intermediate in the aqueous cleavage of the Si-C bond of SiF3-CH3 (a cluster model of a low-k organosilicate) by water, 1 further explicit water, in pure water, associative path; at this point: adduct
functional: B3LYP-D4/C-PCM
Si-O bond length (entering group): 2.027 Å
bond angle between the newly attached and departing groups: 87 °

product complex of the gas-phase protolysis Ru(C2H5)Cp(CO)2 + PH3 → Ru(C2H5)(PH2)(CO)2 + CpH, multiplicity: singlet
functional: ωB97X-D3(BJ)
Ru-C bond length (bond that breaks during the reaction): 2.30 Å
Mayer bond order for the ruthenium–carbon bond that undergoes cleavage in the reaction: 0.97
H-P bond length (bond that breaks during the reaction): 3.25 Å
Mayer bond order for the hydrogen–phosphorus bond that undergoes cleavage in the reaction: 0.00
distance between the Ru and P atoms that become bonded in the reaction: 2.41 Å
Ru-P Mayer bond order (bond formed by the reaction): 0.93

beta-Ga$_{2}$O$_{3}$ (space group C2/m), Li dopant on a Ga site, charge 0, spin 1, on the Ga site with 4 O at a mean 1.84 Å, about C1 symmetry, nucleus: Ga with 6 O at 1.92 to 2.08 Å, 4.41 Å from the atom with the most spin
functional: PBEsol on HSE06 geometries
remark: the isotropic part lacks core polarization
⁶⁹Ga isotropic hyperfine coupling: -28.1 MHz
⁶⁹Ga anisotropic hyperfine parameter b (A∥ = a + 2b): 0.22 MHz

hydroxylated (0001)-oriented α-Al$_{2}$O$_{3}$ slab with 5.1 singly coordinated and 5.1 bridging OH groups per nm², N atom (in C9H24HfN3; bonded to 2 C and Hf; one of 3 alike) of the adsorbed product of the step O-H* + Hf(NEtMe)4 → O-Hf(NEtMe)3* + HNEtMe, coverage 0.73 × 10¹⁴ cm⁻²
functional: PBEsol ΔSCF on r2SCAN+rVV10 geometries
remark: not checked against measurements; the product may have lower forms
N 1s core-electron binding energy (CEBE) relative to that of N with 2 C and one Hf as bonded neighbors in the free TEMAH molecule: -0.37 eV

c-In$_{2}$O$_{3}$, Ca dopant on an In site, In site with C2 symmetry, charge state +1, free-carrier scattering neglected, defect concentration 1 × 10²⁰ cm⁻³
functional: HSE06 (partly with r2SCAN force constants) + T-matrix and Boltzmann transport
remark: the same calculation in r2SCAN missed its lab check on dopants that give free carriers; the defect's scattering is probably a little low
phononic thermal conductivity k$_{ph}$ at 200 K: 17.4 W/(m K)
phononic thermal conductivity k$_{ph}$ at 400 K: 8.34 W/(m K)
phononic thermal conductivity k$_{ph}$ at 600 K: 5.79 W/(m K)

beta-Si3N4 (space group P63/m), P on Si's site next to Ti on Si's site, charge 0, spin 1/2, about C1 symmetry, nucleus: Ti with 4 N at 1.91 to 1.98 Å, part of the defect and with the most spin
functional: r2SCAN on HSE06 geometries
remark: transition-metal guests' couplings missed their lab check; the orbital term is left out, and may be large; in a test radical the isotropic part was over 25% off the all-electron value
axial component of the ⁴⁷Ti hyperfine tensor, (A∥ − a$_{iso}$)/2: -12.6 MHz

polar Pca2₁ phase of Hf$_{0.5}$Zr$_{0.5}$O$_{2}$ with 6.25 cat.% Al and Cl on 3.12% of anion sites, fully relaxed, single Hf$_{15}$Zr$_{15}$Al$_{2}$O$_{62}$Cl$_{2}$ SQS
functional: r2SCAN+rVV10
volumetric mass density: 7.884 g cm⁻³
ω$_{eff}$ of the polar phonons: 295 cm⁻¹

the gas-phase dissociative ionization e⁻ + BMe2(dmp) → BMe2⁺ + dmp + 2 e⁻, dmp: 3-dimethylaminopropyl
functional: PBE0-D3(BJ)//ωB97X-D3(BJ)
remark: not checked against measurements
thermochemical onset at 0 K: 10.81 eV

α-cristobalite SiO2(101) with 4.9 single silanols per nm², band of the Si-O stretch of OH bonded to Si (one mode per cell) at the reacting site after the step O-H* + Ru(EtCp)(dmpd) → O-Ru(EtCp)* + Hdmpd (dmpd = 2,4-dimethylpentadienyl), 1.6 nm² cell
functional: r2SCAN+rVV10
remark: such values missed their lab check in r2SCAN+rVV10; the product may have lower forms
harmonic normal-mode frequency: 927 cm⁻¹
harmonic wavenumber after deuteration (H → D): 927 cm⁻¹

ordered Hf$_{0.5}$Zr$_{0.5}$O$_{2}$ (space group Pc), Y dopant on a Hf site adjacent to an Y dopant on a Zr site, polar orthorhombic phase, Hf and Zr in alternate (001) planes, charge 0, atom: Y with 8 O at 2.15 to 3.03 Å, part of the defect
functional: HSE06 ΔSCF on r2SCAN geometries
remark: such values missed their lab check, which had only other elements
Y 3d XPS chemical shift vs. Y on the Hf site (q = -1): 0.11 eV

NiSi (space group Pnma), interstitial P, most stable site, P takes a site of Si and pushes that atom out, P next to 5 Ni and 2 Si, one Si atom moved from its own site to a site of Ni, host Ni displaced off the lattice sites
functional: DFT-r2SCAN
remark: rough, from a coarse k-mesh
V$_{rel}$: 17.6 Å³

the reaction Ni(Me-amd)* → Ni* + Me-amd* on Al-terminated NiAl(100), Me-amd: N,N'-dimethylacetamidinate
functional: r2SCAN+rVV10//rev-vdW-DF2
remark: the same calculation in rev-vdW-DF2 missed its lab check; an earlier saddle may be higher
forward activation barrier from the adsorbed reactant: 0.59 eV